Simulation summary

NbFeSi2 (space group Pbam), dilute Ge solute by r2SCAN meta-GGA -> solution enthalpy ΔH_sol of germanium 0.33 eV, germanium solution energy E_sol at saturation 0.33 eV, misfit volume of Ge 3.0 Å3
Hf₆CN₂ (space group P3̄1m, No. 162), isolated Ge impurity by GGA-PBEsol -> solution enthalpy ΔH_sol of germanium 0.70 eV, germanium solution energy E_sol at saturation 2.68 eV, misfit volume of Ge 12.4 Å3
W₂N (space group P6₃/mmc, No. 194), isolated Ge impurity by r2SCAN meta-GGA -> solution enthalpy ΔH_sol of germanium 1.69 eV, germanium solution energy E_sol at saturation 1.69 eV, misfit volume of Ge 0.7 Å3
Ti₅Si₄ (space group P4₁2₁2, No. 92), isolated Ge impurity by r2SCAN meta-GGA -> solution enthalpy ΔH_sol of germanium -0.78 eV, germanium solution energy E_sol at saturation -0.01 eV, misfit volume of Ge 1.9 Å3